Within DFT-r2SCAN, Ti4GaN2 in Cmcm is found to have a permittivity at 633 nm (ε1) of 1.3 and a permittivity at 633 nm (ε2) of 17.